DFT results

When Mn3O2(BO3) (Pbam) is calculated with r2SCAN+U, the volumetric mass density is 4.57 g/cc and the ΔE vs. competing phases is 0 meV atom⁻¹.

When Sc2Mg (Cmcm) is calculated with r2SCAN+rVV10, the volumetric mass density is 2.66 g/cc, the ΔE vs. competing phases is 7 meV atom⁻¹, the atomization energy per atom is 3.44 eV/atom and the N(EF) is 0.88 per eV per atom.

We ran r²SCAN on Sm2GaGe (P21/m) and found that its volumetric mass density is 7.47 g/cc, its ΔE vs. competing phases is 3 meV atom⁻¹ and its N(EF) is 0.48 per eV per atom.

We ran r²SCAN on InGaBr4 (P2/c) and found that its volumetric mass density is 3.92 g/cc, its ΔE vs. competing phases is -13 meV atom⁻¹ and its atomization energy per atom is 2.70 eV/atom.

When NiIr14 (P42/mnm) is calculated with r²SCAN, the volumetric mass density is 21.13 g/cc, the ΔE vs. competing phases is 409 meV atom⁻¹, the atomization energy per atom is 6.55 eV/atom and the N(EF) is 1.46 per eV per atom.

When Zr6Ni23 (Fm-3m) is calculated with r2SCAN+rVV10, the volumetric mass density is 8.65 g/cc, the ΔE vs. competing phases is 39 meV atom⁻¹, the atomization energy per atom is 5.47 eV/atom and the N(EF) is 0.85 per eV per atom.

We ran r²SCAN on ZnGa2SiAs4 (I-42m) and found that its volumetric mass density is 5.00 g/cc, its ΔE vs. competing phases is 1 meV atom⁻¹ and its atomization energy per atom is 3.28 eV/atom.

We ran r2SCAN+rVV10 on La2Ag2Sn3 (Cmcm) and found that its volumetric mass density is 7.76 g/cc, its ΔE vs. competing phases is 10 meV atom⁻¹, its atomization energy per atom is 4.27 eV/atom and its N(EF) is 0.25 per eV per atom.